Simulation summary

Calculations on NpRhKS3 (Cmcm, no. 63) with r2SCAN meta-GGA yield an electron DOS effective mass of 3.2 m0, an effective density of states in the conduction band at 300 K of 1.4e+20 cm^-3, a gap to the next-higher conduction band in the same spin channel of 0.01 eV, a hole mass of 3.5 m0, a DOS effective mass m*_DOS (holes) of 9.2 m0 and a Nv at 300 K of 7e+20 cm^-3.

Calculations on K5OBr2Cl (Immm) with r²SCAN+rVV10 yield an electron DOS effective mass of 0.44 m0, an effective density of states in the conduction band at 300 K of 7.2e+18 cm^-3, an energy distance from the lowest conduction band to the next of 1.83 eV, a hole mass of 1.8 m0, a DOS effective mass m*_DOS (holes) of 7.0 m0 and a Nv at 300 K of 4.6e+20 cm^-3.

Calculations on Ga2MnBr8 (C2/m, no. 12) with r²SCAN+U+rVV10 yield an electron DOS effective mass of 0.52 m0, an effective density of states in the conduction band at 300 K of 9.5e+18 cm^-3, a gap to the next-higher conduction band in the same spin channel of 0.54 eV, a hole mass of 11 m0, a DOS effective mass m*_DOS (holes) of 8.9 m0 and a Nv at 300 K of 6.6e+20 cm^-3.

Calculations on TlK3Br4 (I4/mmm, no. 139) with r²SCAN+rVV10 yield an electron DOS effective mass of 0.93 m0, an effective density of states in the conduction band at 300 K of 2.3e+19 cm^-3, an energy distance from the lowest conduction band to the next of 0.05 eV, a hole mass of 0.55 m0, a DOS effective mass m*_DOS (holes) of 1.5 m0 and a Nv at 300 K of 4.7e+19 cm^-3.